Computed values

hybrid DFT (HSE06) predicts that monoclinic H2Rb2Se [C2/c] has a computed minimum direct energy gap of 4.219 eV.